Computed values

LaPtGe₃ (I4mm, #107), uniaxially strained by +3% along [001], zero transverse strain / WC / density of states within about 0.2 eV of the Fermi level: 0.276 states/eV per atom
ordered Rb₀.₅K₀.₅TlBr₁.₅Cl₀.₅ (Pm, #6) / HSE06 / density: 4.400 g/cm³ / mean distance to the nearest neighbour: 3.313 Å / lattice constant a: 8.237 Å / lattice constant b: 4.763 Å / lattice constant c: 8.238 Å / β of the conventional cell: 109.2 °
spinel cadmium indium oxide (Fd3̄m, #227) / M05 / theoretical band gap: 3.59 eV
IrPtGeSi (Pmn2₁, #31) / PBEsol / lowest optical phonon at the zone centre (negative if imaginary): 66.30 cm⁻¹ / electron-phonon coupling constant λ: 0.259 / electrons' mean free path at 300 K: 11.35 nm
dinickel germanide (Ni₂Ge) (Pmmn, #59) / r2SCAN / electron-phonon coupling constant λ: 0.206 / electrons' mean free path at 300 K: 11.03 nm
ruthenia (RuO₂) (P4₂/mnm, #136), +3.38% shear, axes [100] and [001] / r2SCAN / mean distance to the nearest neighbour: 1.935 Å / shortest distance from O to its first shell of neighbours: 1.935 Å / longest distance from O to its first shell of neighbours: 1.993 Å
CuAlTe2 (R3m), +1.5% uniaxial strain along [1-100] / PBEsol / density of states within about 0.2 eV of the Fermi level: 0.098 states/eV per atom / energy relative to the unstrained cell: 0.987 meV/atom / uniaxial stress, positive in tension: 0.808 GPa
YCu₃Al₂ (P6/mmm, #191) / PBEsol / bulk modulus: 112 GPa
TaW2Nb (C2/m) / PBEsol / density of states within about 0.2 eV of the Fermi level: 0.727 states/eV per atom / mean Fermi velocity: 6.367 10⁵ m/s / shear modulus (Hill average): 84.95 GPa / Young's modulus (Hill average): 229.6 GPa / Drude plasma energy (mean over directions): 7.938 eV / resistivity times mean free path, ρλ (mean over directions): 6.639 10⁻¹⁶ Ω m²
yttrium orthoscandate (YScO₃) (R3c, #161) / DD-r²SCANH / theoretical band gap: 7.08 eV [experimental value: YScO3 (amorphous): band gap 6.0 eV (film)]
ZrSn₂S₂Se₄ (P3m1, #156), under uniaxial strain of +1.2% in the [0001] direction / r²SCAN+D3(BJ) / theoretical band gap: 0.83 eV
BaSr₂Zn (P4/mmm, #123) / HSE06 / elastic Debye temperature: 149.9 K
rock-salt yttrium(III) nitride (Fm3̄m, #225), biaxially strained by +1.5% in the (001) plane / PBEsol / energy relative to the unstrained cell: 7.429 meV/atom / mean in-plane stress, positive in tension: 5.333 GPa
Pt₂IrGe (Fmmm, #69) / r2SCAN / formation energy: -0.20 eV per atom
Cu₂CdSiSe₃Te (Cm, #8) / PET-OMat-S (machine-learned potential) / bulk modulus: 56 GPa
Sn₄Si₃C (P3m1, #156), biaxially strained by +1.5% in the (0001) plane / HSE06 (remark: without LO-TO splitting) / highest zone-center phonon frequency: 552 cm⁻¹
Pb₂SnS₃ (Immm, #71) / PBEsol / lowest optical phonon at the zone centre (negative if imaginary): -61.95 cm⁻¹
4H-zinc monosulfide (P6₃mc, #186), under uniaxial strain of -0.5% in the [0001] direction / HSE06 / theoretical band gap: 3.32 eV [experimental value: unstrained ZnS (4H, P63mc): band gap 3.85 eV]
Li₂TlInI₄ (P2/m, #10) / PBEsol / formation energy: -0.99 eV per atom
Zr₃SnO₈ (Immm, #71) / r2SCAN / mean distance from Zr to its 6 nearest neighbours: 2.106 Å
CaBi (P6₃/mmc, #194), biaxially strained by +1.6% in the (0001) plane / vdW-DF3-opt2 / volume: 34.9 Å³ per atom
SrPt₃Al₂ (P6/mmm, #191) / HSE06 / density of states within about 0.2 eV of the Fermi level: 0.250 states/eV per atom
CaAl₂Se₄ (Cccm, #66) / SOGGA11-X / theoretical smallest direct gap: 5.663 eV
ordered ZnSi₀.₅Ge₀.₅Sb₂ (I4̄, #82) / PBEsol / formation energy: 0.04 eV per atom